Computed values

When LaNiIrSnP in P4/nmm is calculated with r²SCAN, the principal EFG component V_zz at the La site is 2.94 ×10²¹ V/m², the electric field gradient asymmetry η at the lanthanum nucleus is 0.00, the unsigned quadrupole coupling constant (QCC) of La is 14.7 MHz, the highest-frequency La NQR line is 3.14 MHz, the principal EFG component V_zz at the Ni site is -1.64 ×10²¹ V/m² and the electric field gradient asymmetry η at the nickel nucleus is 0.00. We ran r²SCAN on Mo₂Nb₄Ta₃ in #12 and found that its principal EFG component V_zz at the Mo site is -2.20 ×10²¹ V/m², its electric field gradient asymmetry η at the molybdenum nucleus is 0.31, its unsigned quadrupole coupling constant (QCC) of Mo is 1.17 MHz and its highest-frequency Mo NQR line is 0.345 MHz. When ordered Ba₀.₅Sr₁.₅Mg in #123 is calculated with r²SCAN, the principal EFG component V_zz at the Ba site is -5.20 ×10²¹ V/m², the electric field gradient asymmetry η at the barium nucleus is 0.00, the unsigned quadrupole coupling constant (QCC) of Ba is 29.7 MHz, the highest-frequency Ba NQR line is 14.8 MHz, the principal EFG component V_zz at the Mg site is 0.22 ×10²¹ V/m² and the electric field gradient asymmetry η at the magnesium nucleus is 0.00. When Na2CdSiS4 in I-4 is calculated with r²SCAN, the principal EFG component V_zz at the Cd site is 3.13 ×10²¹ V/m², the electric field gradient asymmetry η at the cadmium nucleus is 0.00, the principal EFG component V_zz at the Si site is 1.01 ×10²¹ V/m², the electric field gradient asymmetry η at the silicon nucleus is 0.00, the principal EFG component V_zz at the S site is 10.9 ×10²¹ V/m² and the electric field gradient asymmetry η at the sulfur nucleus is 0.56. When O₆Rb₂Se₂Sr in #166 is calculated with r²SCAN, the principal EFG component V_zz at the Rb site is 0.77 ×10²¹ V/m², the electric field gradient asymmetry η at the rubidium nucleus is 0.00, the unsigned quadrupole coupling constant (QCC) of Rb is 2.48 MHz, the highest-frequency Rb NQR line is 1.24 MHz, the principal EFG component V_zz at the Sr site is -4.88 ×10²¹ V/m² and the electric field gradient asymmetry η at the strontium nucleus is 0.00. We ran r²SCAN on Au₂CaIn₂Mg₂ in #166 and found that its principal EFG component V_zz at the Ca site is 0.02 ×10²¹ V/m², its principal EFG component V_zz at the Mg site is -0.31 ×10²¹ V/m², its electric field gradient asymmetry η at the magnesium nucleus is 0.00, its unsigned quadrupole coupling constant (QCC) of Mg is 1.50 MHz, its highest-frequency Mg NQR line is 0.451 MHz and its principal EFG component V_zz at the In site is 24.2 ×10²¹ V/m². We ran r²SCAN on Au₄Ba₂GeSn₃ in #115 and found that its principal EFG component V_zz at the Ba site is 2.06 ×10²¹ V/m², its electric field gradient asymmetry η at the barium nucleus is 0.32, its unsigned quadrupole coupling constant (QCC) of Ba is 11.7 MHz, its highest-frequency Ba NQR line is 5.97 MHz, its principal EFG component V_zz at the Ge site is -8.20 ×10²¹ V/m² and its electric field gradient asymmetry η at the germanium nucleus is 0.00. When CoCu₂O₃ in #59 is calculated with r2SCAN+U, the principal EFG component V_zz at the Cu site is -6.10 ×10²¹ V/m², the electric field gradient asymmetry η at the copper nucleus is 0.32, the unsigned quadrupole coupling constant (QCC) of Cu is 32.4 MHz, the highest-frequency Cu NQR line is 16.5 MHz, the principal EFG component V_zz at the Co site is -8.21 ×10²¹ V/m² and the electric field gradient asymmetry η at the cobalt nucleus is 0.15. We ran r²SCAN on Ca₂NiRhSn₂ in #26 and found that its principal EFG component V_zz at the Ni site is -2.37 ×10²¹ V/m², its electric field gradient asymmetry η at the nickel nucleus is 0.81, its unsigned quadrupole coupling constant (QCC) of Ni is 9.27 MHz, its highest-frequency Ni NQR line is 5.11 MHz, its principal EFG component V_zz at the Rh site is 4.41 ×10²¹ V/m² and its electric field gradient asymmetry η at the rhodium nucleus is 0.15. We ran r²SCAN on Ca₃Ni₂Sn₃ in #63 and found that its principal EFG component V_zz at the Ni site is 1.85 ×10²¹ V/m², its electric field gradient asymmetry η at the nickel nucleus is 0.14, its unsigned quadrupole coupling constant (QCC) of Ni is 7.24 MHz and its highest-frequency Ni NQR line is 3.63 MHz. We ran r²SCAN on NPdV₂ in #59 and found that its principal EFG component V_zz at the N site is -0.41 ×10²¹ V/m², its electric field gradient asymmetry η at the nitrogen nucleus is 0.46, its unsigned quadrupole coupling constant (QCC) of N is 0.203 MHz and its highest-frequency N NQR line is 0.176 MHz. When Ag₆LaSn₆ in #71 is calculated with r²SCAN, the principal EFG component V_zz at the La site is 2.06 ×10²¹ V/m², the electric field gradient asymmetry η at the lanthanum nucleus is 0.60, the unsigned quadrupole coupling constant (QCC) of La is 10.2 MHz and the highest-frequency La NQR line is 2.11 MHz. When Bi₂Pd₈Si in #12 is calculated with r²SCAN, the principal EFG component V_zz at the Si site is 4.10 ×10²¹ V/m², the electric field gradient asymmetry η at the silicon nucleus is 0.14, the principal EFG component V_zz at the Bi site is -22.1 ×10²¹ V/m², the electric field gradient asymmetry η at the bismuth nucleus is 0.40, the unsigned quadrupole coupling constant (QCC) of Bi is 226 MHz and the highest-frequency Bi NQR line is 37.1 MHz. When CaAu4Zn in Cmcm is calculated with r²SCAN, the principal EFG component V_zz at the Ca site is -1.48 ×10²¹ V/m², the electric field gradient asymmetry η at the calcium nucleus is 0.65, the unsigned quadrupole coupling constant (QCC) of Ca is 1.46 MHz, the highest-frequency Ca NQR line is 0.299 MHz, the principal EFG component V_zz at the Zn site is 3.40 ×10²¹ V/m² and the electric field gradient asymmetry η at the zinc nucleus is 0.22. When Li2SrZrCl8 in P-1 is calculated with r2SCAN+rVV10, the principal EFG component V_zz at the Li site is 0.091 ×10²¹ V/m², the electric field gradient asymmetry η at the lithium nucleus is 0.35, the unsigned quadrupole coupling constant (QCC) of Li is 0.088 MHz, the highest-frequency Li NQR line is 0.045 MHz, the principal EFG component V_zz at the Sr site is 6.44 ×10²¹ V/m² and the electric field gradient asymmetry η at the strontium nucleus is 0.86. When AgCl₆RbTh in #163 is calculated with r2SCAN+rVV10, the principal EFG component V_zz at the Th site is -5.22 ×10²¹ V/m², the electric field gradient asymmetry η at the thorium nucleus is 0.00, the unsigned quadrupole coupling constant (QCC) of Th is 392 MHz, the highest-frequency Th NQR line is 118 MHz, the principal EFG component V_zz at the Cl site is -3.42 ×10²¹ V/m² and the electric field gradient asymmetry η at the chlorine nucleus is 0.13. We ran r²SCAN on Ag₂Ga₆Sr in #71 and found that its principal EFG component V_zz at the Sr site is -3.06 ×10²¹ V/m², its electric field gradient asymmetry η at the strontium nucleus is 0.56, its unsigned quadrupole coupling constant (QCC) of Sr is 22.6 MHz, its highest-frequency Sr NQR line is 3.67 MHz, its principal EFG component V_zz at the Ag site is -4.37 ×10²¹ V/m² and its electric field gradient asymmetry η at the silver nucleus is 0.74.